First-principles data

With DFT-LDA, we obtain for tellurium incorporated on the iodine sublattice (Te_{I}) in monoclinic NaH2I (P21/m, no. 11) (1 in every 8 substituted) (remark: doubtful: it includes the strain energy of another functional's geometry) a substitution energy of 3.06 eV.
Calculations on a neutral vacancy on the zinc sublattice (V_{Zn}) in cubic Cu7Zn (Fm-3m, no. 225) (periodic cell with 32 atoms) with vdW-DF yield a N(E) within ~0.4 eV of EF of 0.293 states/eV per atom.
Calculations on the (100) surface of Rb5Au3O2 (Pbam) (14.6 Å film) with HISS yield a calculated minimum direct band gap of 2.159 eV.
With sX-LDA, we obtain for Mg2Cd2S3Te (P3m1) a calculated VBM–CBM gap of 0.60 eV.
Calculations on bismuth incorporated on the niobium sublattice (Bi_{Nb}) in hexagonal NbAu2 (P6/mmm, no. 191) (1 in every 9 substituted) with HISS yield a N(E) within ~0.4 eV of EF of 0.363 states/eV per atom.
Calculations on a neutral Fe-on-Co antisite in Fe3Co2 (I4/mmm) (25-atom cell) with r2SCAN meta-GGA yield a N(E) within ~0.4 eV of EF of 0.350 states/eV per atom, a spin polarization near the Fermi level of -25.83 %, a total magnetization of the cell of 61.38 Bohr magnetons and a maximum atom-resolved spin moment of 3.050 Bohr magnetons.
With optB88-vdW, we obtain for the (10-10) face of hcp Ba (P63/mmc, no. 194) (film thickness 3.8 Å) a calculated VBM–CBM gap of 0.00 eV. Experiment gives bulk Ba (bcc, Im-3m) a band gap of 0 eV (a metal, no gap).
With HISS, we obtain for a neutral vacancy on the gold sublattice (V_{Au}) (next to 8 Au and 6 Mg) in monoclinic Mg2Au4Sn (C2/m, no. 12) (periodic cell with 42 atoms) a N(E) within ~0.4 eV of EF of 0.244 states/eV per atom.
With DFT (PBEsol), we obtain for Sn substituting for Ir in Ca2IrCuN (P4/mmm) (1 in 6) a N(E) within ~0.4 eV of EF of 0.352 states/eV per atom.
Calculations on the (0 1 0) face of orthorhombic WSi2C3 (Imm2, no. 44) (film thickness 19.1 Å) with HSE06 hybrid DFT (remark: doubtful: it includes the strain energy of another functional's geometry) yield a surface energy per unit area of 1.31 J/m².
With DFT (PBEsol), we obtain for hexagonal ScAuIn (P63/mmc, no. 194) an elastic stiffness c33 of 172.0 GPa, an elastic stiffness c44 of 24.64 GPa, a ν (Hill average) of 0.351, a polycrystalline longitudinal sound velocity of 3.779 km/s, a polycrystalline shear wave velocity of 1.808 km/s and a ΘD (elastic) of 224.2 K.
Calculations on orthorhombic BaTeS3 (Pnma, no. 62) with rev-vdW-DF2 yield a calculated widest band gap in the vicinity of the Fermi level of 1.886 eV and a calculated energy separation between the highest filled and lowest empty states of 1.886 eV.
With MACE-MPA-0 (machine-learned potential), we obtain for orthorhombic Ga3AlSbAs3 (Amm2, no. 38) a polycrystalline longitudinal sound velocity of 4.435 km/s, a polycrystalline shear wave velocity of 2.415 km/s and a ΘD (elastic) of 273.8 K.
Calculations on trigonal Ti5V7 (P-3m1, no. 164) with r2SCAN meta-GGA yield a lattice parameter a of 5.029 Å, a c of 8.222 Å, a ρ of 5.495 g/cm3, a mean distance to the closest neighbouring atom of 2.600 Å and a smallest interatomic separation of 2.414 Å.
Calculations on monoclinic PdSnSe3 (C2/m, no. 12) with CAM-B3LYP yield a calculated widest band gap in the vicinity of the Fermi level of 3.767 eV and a calculated energy separation between the highest filled and lowest empty states of 3.767 eV.
Calculations on the (10-10) face of hexagonal YCuPb (P63mc, no. 186) (film thickness 3.9 Å) with HSE06 hybrid DFT yield a WF of 3.92 eV.